Computed values

* mercury zinc arsenide HgZn4As3 [P4/mmm, no. 123], neutral As on the Hg site, 32-atom host supercell: DFT-PBEsol average outward relaxation of the first-neighbor shell around the defect -0.346 angstrom, maximum host-atom displacement 0.612 angstrom
* scandium tantalum ruthenium silicide ScTaRu2Si2 [Pmn2_1, no. 31], neutral Ta on the Ru site (site 1 of 2), 24-atom host supercell: DFT-PBE average outward relaxation of the first-neighbor shell around the defect 0.146 angstrom, maximum host-atom displacement 0.295 angstrom
* potassium molybdenum silver carbide KMo2AgC2 [P-6m2, no. 187], neutral Ag vacancy, 24-atom host supercell: DFT-PBEsol average outward relaxation of the first-neighbor shell around the defect 0.013 angstrom, maximum host-atom displacement 0.050 angstrom
* LaSi2NbO8 [I-4m2, no. 119], neutral Si vacancy (site 1 of 2), 36-atom host supercell: DFT-PBEsol average outward relaxation of the first-neighbor shell around the defect 0.405 angstrom, maximum host-atom displacement 1.000 angstrom